{"formula": "NiAl", "sg": "Pm-3m", "case": "H trapped at a vacancy of Al, H next to 2 Ni and 2 Al, one Ni atom moved from its own site to a site of Al", "xc": "r2SCAN", "remark": "rough, from a coarse k-mesh", "relaxation volume [Å^3]": -4.3}
{"formula": "CaF2-type CoSi2", "case": "substitutional vanadium impurity at the Co site", "xc": "RPBE", "remark": "not checked against measurements", "relaxation volume [Å^3]": 7.5, "min. slope of formation energy vs. (001) in-plane biaxial tensile strain across orientational variants of the defect [meV/%]": -242, "(dE_f/dε_∥)_max over orientations, (001) biaxial strain, tension positive [meV/%]": 30, "rate of change of the formation energy with uniaxial-stress tensile strain along [100], lowest value over orientations [meV/%]": -74, "highest slope of formation energy vs. tensile strain among defect orientations, uniaxial stress along [100] [meV/%]": 93}
{"formula": "BN", "sg": "F-43m", "case": "Fe on B's site, in its lowest form at each charge", "xc": "r2SCAN", "remark": "not checked against measurements", "Ω_rel for q = +1 with EF at the valence-band maximum [Å^3]": 7.7, "relaxation volume ΔV_rel of the +1 charge state, Fermi energy at the conduction band edge [Å^3]": 8.2, "change in formation energy per unit tensile biaxial strain in the (001) plane for charge state +1 with the Fermi level at the valence band maximum [meV/%]": -295, "dE_f/dε (uniaxial stress ∥ [110], tensile ε > 0, q = +1, EF = E_VBM) [meV/%]": -148}
{"formula": "RuAl", "sg": "Pm-3m", "case": "N interstitial", "xc": "r2SCAN", "ΔV_rel, 216-site supercell [Å^3]": 7.3, "nearest defect atom–Al distance [Å]": 1.83, "Bader charge of the N defect atom [e]": -1.76}
{"formula": "ordered Hf0.5Zr0.5O2", "sg": "Pc", "case": "substitutional Ta impurity at the Hf site, ordered phase of the alloy, minimum-energy defect configuration at each q", "xc": "r2SCAN", "remark": "not checked against measurements", "Ω_rel for q = -1 with EF at the valence-band maximum [Å^3]": 1.1, "relaxation volume ΔV_rel of the -1 charge state, Fermi energy at the conduction band edge [Å^3]": -1.0}
{"formula": "B1 MgO", "case": "B–B defect pair (B_Mg–B_Mg), ground-state configuration in each charge state", "xc": "r2SCAN", "remark": "not checked against measurements", "relaxation volume ΔV_rel of the 0 charge state [Å^3]": 2.9, "lowest (most negative or least positive) strain derivative of the formation energy among defect orientations, (001) biaxial tension, q = 0 [meV/%]": -48, "upper bound over defect orientations of the formation energy change per unit tensile biaxial strain in the (001) plane, defect charge 0 [meV/%]": -38, "dE_f/dε for uniaxial stress ∥ [110] (ε > 0 in tension, q = 0, min. over orientations) [meV/%]": -120, "dE_f/dε for uniaxial stress ∥ [110] (ε > 0 in tension, q = 0, max. over orientations) [meV/%]": 84}
{"formula": "C54 TiSi2", "sg": "Fddd", "case": "As on Si's site next to a vacancy of Si, in the lowest form on its migration path", "xc": "RPBE", "remark": "a rival form or path lies close; not checked against measurements", "relaxation volume [Å^3]": 1.3}
{"formula": "wurtzite ZnO", "sg": "P63mc", "case": "interstitial Mn, in the lowest form on its migration path", "xc": "PBEsol", "remark": "a rival form or path lies close; not checked against measurements", "Ω_rel for q = +2 with EF at the valence-band maximum [Å^3]": 18.1, "relaxation volume ΔV_rel of the +2 charge state, Fermi energy at the conduction band edge [Å^3]": 21.2}
{"formula": "B1 ZrN", "case": "substitutional In impurity at the Zr site", "xc": "r2SCAN", "remark": "not checked against measurements", "relaxation volume [Å^3]": 1.8, "slope of the defect formation energy versus biaxial strain in the (001) plane (tensile positive) [meV/%]": -46, "dE_f/dε (uniaxial stress ∥ [100], tensile ε > 0) [meV/%]": -19}
{"formula": "Al3Ta", "sg": "I4/mmm", "case": "antisite Ta on the Al sublattice, Al 2b site, D0_22 structure", "xc": "r2SCAN", "ΔV_rel, 256-site supercell [Å^3]": 5.9, "nearest defect atom–Ta distance [Å]": 2.79, "Bader charge of the Ta defect atom [e]": -0.10}
{"formula": "zinc-blende GaAs", "case": "H interstitial, ground-state configuration in each charge state", "xc": "r2SCAN", "Ω_rel for q = +1 with EF at the valence-band maximum [Å^3]": 13.1, "relaxation volume ΔV_rel of the +1 charge state, Fermi energy at the conduction band edge [Å^3]": 30.8, "change in formation energy per unit tensile biaxial strain in the (001) plane for charge state +1 with the Fermi level at the valence band maximum [meV/%]": -68, "lowest slope of formation energy vs. tensile strain among defect orientations, uniaxial stress along [110], charge +1, Fermi level at the valence band maximum [meV/%]": -46, "formation energy change per unit tensile strain under [110] uniaxial stress, highest value over orientations, q = +1, EF at the valence band maximum [meV/%]": -20}
{"formula": "alpha-Ti", "sg": "P6_3/mmc", "case": "substitutional Mn", "xc": "r2SCAN", "remark": "the same calculation in PBEsol missed its lab check", "relaxation volume [Å^3]": -2.5, "slope of the defect formation energy versus biaxial strain in the (001) plane (tensile positive) [meV/%]": 28, "dE_f/dε (uniaxial stress ∥ [100], tensile ε > 0) [meV/%]": 9}
{"formula": "Cu", "sg": "Fm-3m", "case": "vacancy of Cu, in the lowest form on its migration path", "xc": "RPBE", "remark": "the same calculation in PBEsol missed its lab check", "relaxation volume [Å^3]": -3.9}
{"formula": "alpha-Al2O3", "sg": "R-3c", "case": "Si on Al's site next to a vacancy of Al, in its lowest form at each charge", "xc": "r2SCAN", "remark": "not checked against measurements", "Ω_rel for q = -1 with EF at the valence-band maximum [Å^3]": -0.7, "relaxation volume ΔV_rel of the -1 charge state, Fermi energy at the conduction band edge [Å^3]": -8.7}
{"formula": "IrAl", "sg": "Pm-3m", "case": "Cl bound to the Al vacancy, Cl with 8 Ir and 6 Al neighbors", "xc": "r2SCAN", "remark": "the real crystal is probably full of vacancies, unlike this ideal one; rough, from a coarse k-mesh", "relaxation volume [Å^3]": 7.3}
{"formula": "diamond-cubic Ge", "sg": "Fd-3m", "case": "interstitial As, in the lowest form on its migration path", "xc": "HSE06", "remark": "a rival form or path lies close; the same calculation in r2SCAN missed its lab check", "relaxation volume ΔV_rel of the 0 charge state [Å^3]": 28.1}
{"formula": "diamond cubic Si", "case": "Zn interstitial, lowest-energy structure on the migration pathway", "xc": "r2SCAN", "remark": "this method missed its lab check", "Ω_rel for q = +2 with EF at the valence-band maximum [Å^3]": 10.6, "relaxation volume ΔV_rel of the +2 charge state, Fermi energy at the conduction band edge [Å^3]": 4.9}
{"formula": "wurtzite AlN", "case": "Sn interstitial, lowest-energy structure on the migration pathway", "xc": "HSE06", "remark": "depends on the cell's size; a rival form or path lies close; not checked against measurements", "relaxation volume ΔV_rel of the 0 charge state [Å^3]": 27.9}
{"formula": "cubic Sc2O3", "case": "substitutional Al impurity at the Sc site, ground-state configuration in each charge state", "xc": "r2SCAN", "remark": "not checked against measurements", "relaxation volume ΔV_rel of the 0 charge state [Å^3]": -8.3, "formation energy sensitivity to equibiaxial tensile strain in the (001) plane for the defect with charge 0, ∂E_form/∂ε [meV/%]": 104, "dE_f/dε for uniaxial stress ∥ [110] (ε > 0 in tension, q = 0, min. over orientations) [meV/%]": 34, "dE_f/dε for uniaxial stress ∥ [110] (ε > 0 in tension, q = 0, max. over orientations) [meV/%]": 45}
{"formula": "monoclinic ZrO2", "sg": "P2_1/c", "case": "O–Cl defect pair (O_i–Cl_O), ground-state configuration in each charge state", "xc": "HSE06", "remark": "not checked against measurements", "Ω_rel for q = -2 with EF at the valence-band maximum [Å^3]": 8.9, "relaxation volume ΔV_rel of the -2 charge state, Fermi energy at the conduction band edge [Å^3]": 10.1}
{"formula": "zinc-blende Si0.5Ge0.5", "case": "Mn interstitial, ordered phase of the alloy, minimum-energy defect configuration at each q", "xc": "HSE06", "remark": "not checked against measurements", "Ω_rel for q = +2 with EF at the valence-band maximum [Å^3]": 13.9, "relaxation volume ΔV_rel of the +2 charge state, Fermi energy at the conduction band edge [Å^3]": 8.2, "change in formation energy per unit tensile biaxial strain in the (001) plane for charge state +2 with the Fermi level at the valence band maximum [meV/%]": -95, "dE_f/dε (uniaxial stress ∥ [110], tensile ε > 0, q = +2, EF = E_VBM) [meV/%]": -46}
{"formula": "cubic In2O3", "case": "substitutional Mg impurity at the In site, ground-state configuration in each charge state", "xc": "DD-r²SCAN", "remark": "not checked against measurements", "Ω_rel for q = -1 with EF at the valence-band maximum [Å^3]": -3.7, "relaxation volume ΔV_rel of the -1 charge state, Fermi energy at the conduction band edge [Å^3]": -9.4, "change in formation energy per unit tensile biaxial strain in the (001) plane for charge state -1 with the Fermi level at the valence band maximum [meV/%]": 43, "lowest slope of formation energy vs. tensile strain among defect orientations, uniaxial stress along [110], charge -1, Fermi level at the valence band maximum [meV/%]": 11, "formation energy change per unit tensile strain under [110] uniaxial stress, highest value over orientations, q = -1, EF at the valence band maximum [meV/%]": 18}
{"formula": "4H-SiC", "case": "substitutional Tc impurity at the Si site, ground-state configuration in each charge state", "xc": "DD-r²SCAN", "remark": "not checked against measurements", "relaxation volume ΔV_rel of the 0 charge state [Å^3]": 6.2, "formation energy sensitivity to equibiaxial tensile strain in the (001) plane for the defect with charge 0, ∂E_form/∂ε [meV/%]": -193, "dE_f/dε for uniaxial stress ∥ [100] (ε > 0 in tension, q = 0, min. over orientations) [meV/%]": -84, "dE_f/dε for uniaxial stress ∥ [100] (ε > 0 in tension, q = 0, max. over orientations) [meV/%]": -63}
{"formula": "alpha-quartz SiO2", "sg": "P3221", "case": "Mg on Si's site next to a vacancy of O, in its lowest form at each charge", "xc": "DD-r²SCAN", "remark": "not checked against measurements", "relaxation volume ΔV_rel of the 0 charge state [Å^3]": 7.6, "formation energy sensitivity to equibiaxial tensile strain in the (001) plane for the defect with charge 0, ∂E_form/∂ε [meV/%]": -32, "dE_f/dε for uniaxial stress ∥ [100] (ε > 0 in tension, q = 0, min. over orientations) [meV/%]": -29, "dE_f/dε for uniaxial stress ∥ [100] (ε > 0 in tension, q = 0, max. over orientations) [meV/%]": -5}